Zn2InGa3O8 (space group R-3m) was studied in LDA (remark: doubtful), where its orientationally averaged effective hole mass (harmonic average) equals 2.564 m_0.